crystal; space group; case; method; remark; result
CuAl; C2/m; randomly placed Cu vacancies, 3.0 per 100 lattice sites, or 6% of the Cu sites; r²SCAN on PBEsol geometries; -; "approximate relative contribution of aluminum to the PDOS at E_F 28 %; approximate relative contribution of copper to the PDOS at E_F 72 %"
HfN; Fm-3m; randomly placed Ti atoms on Hf sites, 2.9 per 100 lattice sites, or 6% of the Hf sites; r²SCAN on PBEsol geometries; -; "approximate relative contribution of hafnium to the PDOS at E_F 71 %; approximate relative contribution of nitrogen to the PDOS at E_F 16 %; approximate relative contribution of titanium to the PDOS at E_F 13 %"
rhodium aluminide (RhAl); Pm3̄m; N atoms dispersed at random in the lattice interstices, 6.1 for every 100 atomic sites of the perfect crystal; r²SCAN on PBEsol geometries; "a cell changed shape, which a film might not allow; not fully relaxed"; "approximate relative contribution of rhodium to the PDOS at E_F 93 %; approximate relative contribution of aluminum to the PDOS at E_F 3 %; approximate relative contribution of nitrogen to the PDOS at E_F 4 %"
Al₆Re; Cmcm; chemical (antisite) disorder, LRO parameter 0.00, ordered = 1, random = 0; r²SCAN on PBEsol geometries; "the perfect host distorts too; the lattice partly rebuilt itself on relaxing; a cell changed shape, which a film might not allow; not fully relaxed"; "approximate relative contribution of aluminum to the PDOS at E_F 38 %; approximate relative contribution of rhenium to the PDOS at E_F 62 %"
nickel monosilicide (NiSi); Pnma; C atoms dispersed at random in the lattice interstices, 12.0 defects/100 lattice sites, MLIP-chosen starting site; r²SCAN on PBEsol geometries; "the interstitials may not be on their most stable site; the lattice partly rebuilt itself on relaxing; a cell changed shape, which a film might not allow"; "approximate relative contribution of nickel to the PDOS at E_F 80 %; approximate relative contribution of silicon to the PDOS at E_F 15 %; approximate relative contribution of carbon to the PDOS at E_F 5 %"
titanium disilicide (TiSi₂); Fddd; randomly distributed P_Si substitutional defects, 2.9 defects per 100 lattice sites, i.e. 4% of the Si sublattice; r²SCAN on PBEsol geometries; -; "approximate relative contribution of titanium to the PDOS at E_F 82 %; approximate relative contribution of silicon to the PDOS at E_F 17 %; approximate relative contribution of phosphorus to the PDOS at E_F 1 %"
Cu; Fm-3m; randomly placed Si atoms on Cu sites, 12.0 per 100 lattice sites; r²SCAN on PBEsol geometries; -; "approximate relative contribution of copper to the PDOS at E_F 92 %; approximate relative contribution of silicon to the PDOS at E_F 8 %"
Ru; P63/mmc; randomly placed interstitial C atoms, 12.0 per 100 lattice sites; r²SCAN on PBEsol geometries; -; "approximate relative contribution of ruthenium to the PDOS at E_F 99 %; approximate relative contribution of carbon to the PDOS at E_F 1 %"